compound  space group  system  theory  remark  substitution energy [eV]
Lu2ScAlO6  R3  Pb substituting for Sc, 1 in 4  LDA  doubtful: it includes the strain energy of another functional's geometry  7.8